Simulation summary

According to r²SCAN, 211 MAX phase Nb2AlC (r2SCAN-optimized geometry) has an average Fermi velocity of 6.11 ×10⁵ m/s.
According to HSE, RhBi2 (space group P-1) (r2SCAN structure, axes a < b < c) (remark: without dispersion, so weakly bound layers or chains may lie too far apart) has an average Fermi velocity of 6.12 ×10⁵ m/s.
According to HSE, LaZn5 (space group P6/mmm, hexagonal) (r2SCAN-optimized geometry) has an average Fermi velocity of 7.21 ×10⁵ m/s.
At the GGA-PBEsol level, ordered Na0.5Li2.5Sn2 (space group R3m, rhombohedral) (r2SCAN-optimized geometry) shows an average Fermi velocity of 5.46 ×10⁵ m/s.
At the r2SCAN + SOC level, LuNiSn4 (space group Cmmm, orthorhombic) (r2SCAN cell and atomic positions, with b > c > a) shows an average Fermi velocity of 7.29 ×10⁵ m/s.
According to HSE, CaNi2Si (space group P63/mmc) (r2SCAN structure) has an average Fermi velocity of 7.98 ×10⁵ m/s.
At the GGA-PBEsol level, LaIrSi-type BaPtAs (r2SCAN-optimized geometry) (remark: without dispersion, so weakly bound layers or chains may lie too far apart) shows an average Fermi velocity of 2.99 ×10⁵ m/s.
According to HSE, Y5Si3H (space group P6_3/mcm, hexagonal) (r2SCAN-optimized geometry) (remark: a lower, magnetic state may exist) has an average Fermi velocity of 3.42 ×10⁵ m/s.
At the GGA-PBEsol level, Y2Ir3Si5 (space group Ibam, orthorhombic) (geometry optimized at the r²SCAN level, axis convention c < a < b) shows an average Fermi velocity of 3.60 ×10⁵ m/s.
According to LAK, PdCd (space group P4/mmm) (r2SCAN structure) has an average Fermi velocity of 12.5 ×10⁵ m/s.
At the HSE level, Ti5CuSb3 (space group P6_3/mcm, hexagonal) (r2SCAN-optimized geometry) shows an average Fermi velocity of 3.96 ×10⁵ m/s.
At the HSE level, BaNb7O9 (space group P4/mmm, tetragonal) (r2SCAN-optimized geometry) shows an average Fermi velocity of 5.72 ×10⁵ m/s.